Calculations on Nb3VSe8 (R-3m, rhombohedral) with r2SCAN+rVV10 yield a largest spin moment within a sphere of 1.73 μB.
With r2SCAN+rVV10, we obtain for ScInSe3 (Cmc21, orthorhombic) a gap slope with pressure of -89.8 meV/GPa, a theoretical gap slope with log volume of 2.69 eV, a theoretical least direct gap slope with log volume of 2.05 eV and a hydrostatic bulk modulus of 29.9 GPa.